Crystal & Space group & Theory & Remark & Result \\
\hline
monoclinic NiSO₄·H₂O & C2/c & r²SCAN+U & - & G (polycrystalline average) 33.7 GPa; aggregate Young's modulus 86.8 GPa; isotropic Poisson's ratio 0.288; elastic tensor component C11 165 GPa; elastic tensor component C12 71.1 GPa; elastic tensor component C13 40.3 GPa \\
rock-salt VN & Fm-3m & r²SCAN+D3 & in its own antiferromagnetic order & net magnetic moment μ 0.0 μB per atom \\